According to r2SCAN meta-GGA, Ca2YGa6 (P6/mmm) has a formation energy of -0.6 eV atom⁻¹.

According to r2SCAN meta-GGA, MgPd$_2$Ga$_2$ (C2/c) has a formation energy of -0.6 eV atom⁻¹.

According to r2SCAN meta-GGA, PuNi3 (R-3m) has a formation energy of -0.3 eV atom⁻¹.

According to r2SCAN meta-GGA, YNi$_2$Rh$_3$ (P6/mmm) has a formation energy of -0.4 eV atom⁻¹.

At the r2SCAN+rVV10 level, K$_2$H$_2$Po (C2/c) shows a formation energy of -0.7 eV atom⁻¹.

According to r2SCAN meta-GGA, CaSc$_2$HfS$_6$ (R3) has a formation energy of -2.1 eV atom⁻¹.

At the r2SCAN meta-GGA level, RbLi2P (Pmmn) shows a formation energy of -0.6 eV atom⁻¹.

According to r2SCAN+rVV10, K$_2$PbPuTe$_4$ (P2/m) has a formation energy of -1.1 eV atom⁻¹.